crystal  symmetry  theory  rms displacement at 298 K (Sc, c) [Å]  rms displacement at 298 K (Sc, perpendicular to c) [Å]  rms displacement at 298 K (Zr, c) [Å]  rms displacement at 298 K (Zr, perpendicular to c) [Å]  rms displacement at 298 K (N, c) [Å]  rms displacement at 298 K (N, perpendicular to c) [Å]
N4Sc4Zr  I4/m, No. 87  r²SCAN  0.056  0.057  0.067  0.054  0.064  0.064